According to DFT-LDA, Hf$_2$Sn$_2$S$_7$Se [P3m1] has a calculated band gap of 0.6 eV.
According to DFT (PBEsol), V$_2$W$_3$O$_{12}$ [Pbcn] has a lowest optical phonon at the zone centre (negative if imaginary) of 48.79 cm⁻¹.
According to M06-SX, HNiOCl [Cm] (spins up-up-down) has a net magnetic moment of 0.2 μB/atom.
At the DFT (PBEsol) level, ZrIrCo$_4$ [F-43m] (+0.5% uniaxial strain along [001]) shows an energy relative to the unstrained cell of 0.217 meV/atom and a uniaxial stress, positive in tension of 1.151 GPa.
According to r2SCAN meta-GGA, Sr$_2$Pt$_6$Sn [C2/m] (on the lattice of Sr2Ni6Sn) has a density of states within about 0.2 eV of the Fermi level of 0.281 states/eV per atom.
At the DFT-LDA level, PdNb$_2$Se$_6$ [C2/m] (remark: doubtful: it includes the strain energy of another functional's geometry) shows a formation energy of -0.6 eV/atom.
According to r2SCAN meta-GGA, HfTiSiGe [P2$_1$/m] (+2.4% biaxial strain in the (001) plane, other dimensions held) has a density of states within about 0.2 eV of the Fermi level of 0.395 states/eV per atom and a mean in-plane stress, positive in tension of 7.477 GPa.
According to HSE06 hybrid DFT, Cd$_3$Hg$_2$Se$_5$ [Imm2] has a calculated smallest direct gap of 0.792 eV.
According to r2SCAN meta-GGA, Ta$_2$NbW$_8$ [C2/m] (at 3 GPa) has a lattice constant a of 16.28 Å, a lattice constant b of 3.185 Å, a lattice constant c of 7.149 Å, a density of 17.89 g/cm³, a mean distance to the nearest neighbour of 2.747 Å and a shortest distance from W to its first shell of neighbours of 2.741 Å.
At the DFT (PBEsol) level, NbRhNi$_2$ [P4/mmm] shows a volume of 13 Å³/atom.
According to PBE0, Sr$_2$FeCuO$_4$ [C2/m] (at 1.5 GPa) has a net magnetic moment of 0.0 μB/atom.
At the DFT (PBEsol) level, Cu$_3$Co$_2$PtNi$_2$ [Fmmm] shows a bulk modulus of 208 GPa.
According to rMS-RPBEl, Ge$_2$W [I4/mmm] has a volume of 15 Å³/atom.
According to MS-B86bl, CoPtNi$_2$Cu$_4$ [I4mm] has a calculated band gap of 0.0 eV.
According to PET-OMat-S (machine-learned potential), Cu$_2$Ga$_2$S$_5$ [P6$_3$/mmc] (remark: doubtful: it includes the strain energy of another functional's geometry) has a formation energy of -0.4 eV/atom.
According to evGW0@PBEsol, Na$_6$Si$_2$O$_7$ [P2/c] (+2% biaxial strain in the (001) plane) has a calculated band gap of 6.3 eV.
At the BLYP level, Tl2VSCl5 [I4mm] shows a mean electron effective mass of 2.11 m_e.
At the r2SCAN meta-GGA level, Y4Zn3In [R-3m] (-2% biaxial strain in the (11-20) plane) shows a density of states within about 0.2 eV of the Fermi level of 0.785 states/eV per atom, an energy relative to the unstrained cell of 8.866 meV/atom and a mean in-plane stress, positive in tension of -2.980 GPa.
According to MACE-MPA-0 (machine-learned potential), NaLaZr$_2$O$_6$ [C2/c] has a formation energy of -3.2 eV/atom.
According to GLLB-SC, SnClI [Pnma] (remark: doubtful) has a hole mass (harmonic mean over directions) of 1.294 m_e.
At the MACE-MPA-0 (machine-learned potential) level, Al3Te2 [R-3m] shows an elastic constant C44 of 24.33 GPa, a Poisson's ratio (Hill average) of 0.275, a longitudinal speed of sound in a polycrystal of 3.923 km/s, a transverse speed of sound in a polycrystal of 2.187 km/s and an elastic Debye temperature of 250.5 K.
At the HSE06 hybrid DFT level, Sc3Hf2TaRu6 [Cmmm] shows a calculated band gap of 0.0 eV.
According to PET-OMat-S+D3(BJ) (machine-learned potential), C$_{20}$H$_{13}$Br$_2$P [P-1] has a formation energy of 0.0 eV/atom.
According to r2SCAN meta-GGA, Y$_2$Zr$_2$S$_7$ [Fd-3m] has a shear modulus (Hill average) of 30.89 GPa, a Young's modulus (Hill average) of 82.47 GPa, an elastic constant C11 of 142.6 GPa, an elastic constant C12 of 53.46 GPa and an elastic constant C44 of 24.08 GPa.